Calculated properties

PBEsol predicts that a W atom occupying a Ti lattice site (site 2 of 2) in Ti2AgAl5 (space group P2) (25% W doping) has a lattice constant a of 4.873 Å, a lattice constant b of 5.553 Å, a lattice constant c of 4.983 Å, a mean distance from the doped site to its 12 nearest neighbours of 2.804 Å and a change in volume per atom of -1.003 %. PBE gives P substituting for C (3-fold site) in WSiC2 (space group R3m) (12.5% P) a lattice constant a of 3.162 Å, a lattice constant c of 17.26 Å, a mean distance from the doped site to its 3 nearest neighbours of 2.185 Å and a change in volume per atom of 5.787 %. r2SCAN predicts that In5Ga2AlSb8 (space group Amm2) has a lattice constant a of 4.526 Å, a lattice constant b of 18.09 Å and a lattice constant c of 12.81 Å. PBEsol gives Zn substituting for Al in Ba2AlTaO6 (space group Fm-3m) (1 in 4) a lattice constant a of 7.978 Å, a mean distance from the doped site to its 6 nearest neighbours of 2.040 Å and a change in volume per atom of 1.524 %.